{"compound": "SiO2(101) (α-cristobalite, 4.9 single silanols/nm²)", "system": "reaction O-AlH2(NEtMe2)* + H2O → O-AlH(OH)(NEtMe2)* + H2 (co-reactant's ligand exchange; following O-H* + AlH3(NEtMe2) → O-AlH2(NEtMe2)* + H2; the grafted Al is bonded to one O of the surface), cell area 1.63 nm²", "method": "HSE06-D3(BJ)//r²SCAN+rVV10", "remark": "not checked against measurements", "adsorption energy prior to reaction (negative values indicate binding) [eV]": -0.74, "reaction energy after byproduct desorption, relative to the separated reactants [eV]": -1.42, "relative energy of the adsorbed product state before desorption (separated reactants = 0) [eV]": -1.51, "energy change on desorption of the product molecule (adsorbed → gas) [eV]": 0.09}
{"compound": "HfO2 (hafnium oxide)", "space_group": "Pca2_1", "system": "W_Hf defect, charge -2, spin 1, about C1 symmetry, nucleus: W with 6 O at 2.09 to 2.32 Å and 1 Hf at 2.88 Å, part of the defect and with the most spin", "method": "r²SCAN on HSE06 geometries", "remark": "this charge is never the stable one; the electron may be partly the host's own", "N↑ − N↓ in the atom's Voronoi cell [electrons]": 1.502}
{"compound": "hydroxylated monoclinic ZrO2(-111), with 4.5 bridging OH per nm²", "system": "C atom (bonded to 3 H and N; one of 2 alike) of intact adsorbed HNMe2, coverage 0.75 per nm²", "method": "HSE06 ΔSCF on r²SCAN+rVV10 geometries", "remark": "its lab check passed, but had no case like this", "C 1s core-level binding energy (CLBE, from the surface's pre-adsorption vacuum level, aligned to one measured peak) [eV]": 290.68}
{"compound": "H_i defect in amorphous In-Ga-Zn oxide, cation ratio In:Ga:Zn = 2:1:2", "system": "161-atom supercell, sample 5, EF at the CBM, referenced to ½H2", "method": "HISS", "remark": "a learned potential made the glass; not checked against measurements", "formation energy of the energetically most favourable site, charge +1 [eV]": -1.09}
{"compound": "amorphous ternary oxide containing indium and zinc in a mole ratio of 2 to 1", "system": "O atom (bonded to 2 In and 2 Zn; 3.99 Å from the defect) at an O vacancy with one H 3.3 Å away (charge -1; as H on metal; the missing O was bonded to 3 In and 1 Zn; the metals nearest to the vacant site are In at 1.8 Å, In at 1.9 Å, In at 2.0 Å, In at 3.4 Å and In at 3.5 Å)", "method": "r2SCAN", "remark": "such values missed their lab check; a learned potential made the glass; metals trap two of the electrons, and in HSE06 such forms are almost never as stable as charge +1", "¹⁷O NMR quadrupolar coupling parameter C_Q [MHz]": 2.11, "asymmetry parameter of the nuclear quadrupole interaction": 0.29}
{"compound": "one Pb atom on free-standing monolayer 1T-HfS2 with two S vacancies, one in each face and as close as they can be", "method": "RPBE on r²SCAN+rVV10 geometries", "remark": "not checked against measurements; assumes that the spin changes freely", "barrier to cross the sheet from its landing position [eV]": 1.74}
{"compound": "MgO (magnesium oxide)", "system": "Cu_Mg defect, total spin moment of 1 μB in the 0 charge state and 0 μB in the -1 charge state", "method": "r2SCAN", "remark": "this method missed its lab check", "charge-state transition level (0/-1) referenced to the VBM [eV]": 3.10, "charge-state transition level (0/-1) under the CBM [eV]": 2.59}
{"compound": "A-La2O3", "system": "Sr_La-Al_La, charge -1, C1 but nearly Cs symmetry, local vibrational mode: the highest of 4, mainly a stretch of O-Al", "method": "HSE06 at r²SCAN's lattice", "remark": "its lab check passed, but had no case like this", "harmonic frequency ω [cm-1]": 677}
{"compound": "clean W(110)", "system": "O atom (in C3NiO3; bonded to C) of the adsorbed product of the step Ni(CO)4 → Ni(CO)3* + CO*, at a coverage of 0.88/nm²", "method": "r²SCAN on r²SCAN+rVV10 geometries", "remark": "the product may have lower forms", "ground-state Bader charge of O [e]": -1.12}
{"compound": "the reaction CH3CH2OH* → CH3CHOH* + H* on Ru(0001) precovered with 1.3 dmpd per nm²", "system": "1.59 nm² cell, dmpd: 2,4-dimethylpentadienyl", "method": "harmonic transition-state theory on r²SCAN+rVV10//rev-vdW-DF2", "remark": "the same calculation in rev-vdW-DF2 missed its lab check on clean surfaces' barriers", "log10(k1/s⁻¹), forward step, T = 200 °C": 6.5, "log10(k1/s⁻¹), forward step, T = 300 °C": 7.5, "log10(k1/s⁻¹), forward step, T = 400 °C": 8.3, "log10 of the site-normalized backward rate constant in s⁻¹ at unit coverages, 300 °C": 4.7}
{"compound": "P substituting for Cu at the Σ5 (310)[001] symmetric tilt grain boundary in fcc Cu", "system": "one P atom per 0.20 nm² of boundary, pulled along its normal at 0 K with the lateral lattice held, 40-site bicrystal 3.6 Å across at its narrowest with boundaries 12 Å apart, strain counted from the clean bicrystal's length", "method": "r2SCAN", "d_Cu–Cu, most-stretched bond, at σ_max [Å]": 3.35, "radius of the biggest void at the stress peak, to the nearest nucleus [Å]": 2.2, "maximum relative lateral slip of neighbor atoms at the stress maximum [Å]": 0.3}
{"compound": "Mo3Si (molybdenum silicide)", "space_group": "Pm-3n", "system": "La diffusion by exchange with a vacancy, substitutional on the Mo site, paired with V_Mo", "method": "PBEsol on r²SCAN geometries", "remark": "not checked against measurements; activation energies built on it missed their lab check", "migration energy along [010] [eV]": 4.85, "upper-bound activation energy for migration in three dimensions [eV]": 5.22, "peak energy of the highest impurity–vacancy exchange step, measured from the most strongly bound impurity–vacancy pair [eV]": 4.85}
{"compound": "gaseous Rh(Me-amd)(CO)2", "system": "10 Pa in 100 Pa of N2, Me-amd: N,N'-dimethylacetamidinate", "method": "unimolecular rate theory on ωB97M-V//PBE0-D3(BJ)", "remark": "this method missed its lab check on main-group rates", "log10(k_max / s⁻¹) for total one-step unimolecular decomposition at 300 °C, with k_max an upper bound": 0.4}
{"compound": "Hf0.5Zr0.5O2 in the tetragonal P42/nmc phase with 3.12% silicon and 3.12% cerium substitution on the cation sublattice", "system": "σ = 0, single SQS configuration, Hf15Zr15SiCeO64", "method": "PBEsol", "remark": "not checked against measurements; the tetragonal cell is distorted, and is tetragonal only on average", "tr(ε∞)/3": 5.37}
{"compound": "the aqueous oxidation of the Si-H bond of Si-H on the dimer of a nine-atom cage cut from Si(100) and capped with H (a cluster model of silicon) by H2O2 with NH3", "system": "3 further explicit waters, etchant at 1 mol/L, its parts already together, multistep oxidation", "method": "ωB97M-V/C-PCM//B3LYP-D4", "remark": "this method missed its lab check; the change with temperature is unreliable; probably too high, as this functional overestimates saddles with a long O-O bond", "decadic logarithm of the Eyring–Polanyi rate per bond in s⁻¹ at 80 °C with the pre-formed etchant complex at 1 mol dm⁻³": -6.9}
{"compound": "amorphous ternary oxide containing indium and gallium in a mole ratio of 1 to 2", "system": "Ga atom (bonded to 4 O at 1.76 to 1.95 Å), defect-free, melt-quenched sample 4", "method": "r²SCAN with semicore states", "remark": "such values missed their lab check; a learned potential made the glass", "C_Q (e²qQ/h) of ⁷¹Ga [MHz]": 24.7}